* Y3NiSn3 (Imm2): r²SCAN+rVV10 magnetization M 0.00 μB per atom
* rhombohedral GeSnTe<sub>2</sub> (R3m): r²SCAN's bands fitted to HSE06's (with spin-orbit coupling) bandgap of the input band structure (HSE06 with SOC) 0.40 eV
* orthorhombic BaIn<sub>4</sub>Ir (Pmma), (101) facet: r2SCAN surface formation energy 0.85 J m-2
* Mn6FeRh (P4/mmm): r²SCAN+DMFT at 600 K with a fixed double counting, paramagnetic, with an assumed rate for phonons DMFT resistivity at 600 K 116 μΩ·cm, thermopower S (DMFT, PM phase, 600 K) 0.0 μV/K
* monoclinic CaO<sub>7</sub>V<sub>5</sub> (P2<sub>1</sub>): r²SCAN+U calculated E<sub>g</sub>^dir 0.41 eV
* tetragonal Cu<sub>2</sub>GeHgTe<sub>4</sub> (I-4): r2SCAN magnetization M 0.00 μB per atom
* orthorhombic Cs<sub>2</sub>S<sub>2</sub>Te (Cmc2<sub>1</sub>), (111) facet: r²SCAN+rVV10 surface formation energy 0.29 J m-2
* tetragonal FeMn<sub>2</sub> (I4/mmm): r2SCAN cell volume per atom 13.0 Å³/atom
* monoclinic CdCu<sub>2</sub>S<sub>2</sub>Se<sub>2</sub>Si (C2): HSE06 BTE-calculated a-axis lattice thermal conductivity κ<sub>L</sub> at T = 300 K at the HSE06 level 3.29 W m-1 K-1, κ<sub>L</sub> along b at 300 K (BTE, HSE06) 3.56 W m-1 K-1, lattice thermal conductivity along the c axis at 300 K (BTE, HSE06) 3.72 W m-1 K-1, Λ<sub>50</sub> at 300 K (phonon BTE, HSE06) 132.2 nm, Tr(κ<sub>L</sub>)/3 of the isotope-pure crystal at 300 K from the phonon Boltzmann equation with HSE06 3.55 W m-1 K-1, proportion of heat-carrying phonon scattering due to 4-phonon interactions at 300 K (Peierls-Boltzmann equation, HSE06 hybrid functional) 15.8 %
* orthorhombic Ge<sub>2</sub>NiY (Cmcm): r²SCAN+rVV10, for the best-conducting or the mean polarisation (remark: above a zero of ε1 at 1.75 eV that is too damped to count) lowest plasmon excitation energy (polarization-averaged or polarized along the best-conducting direction) 16.51 eV
* hexagonal K<sub>3</sub>SSe<sub>2</sub> (P-62m): r2SCAN K<sub>0</sub> 19 GPa
* tetragonal GeTaY (P4/nmm): r²SCAN+rVV10 width of the hyperbolic energy window 0.00 eV, C* value in CIELAB colour space 3, L* value 74, a* (redness/greenness) 2, b* -1, minimum plasma energy over polarizations 1.98 eV